According to DFT-r2SCAN, AgCu3O4 [P42/m] has an E above hull of 35 meV/atom, an E_coh per atom of 3.84 eV/atom and a mass per unit volume of 6.71 g/cc.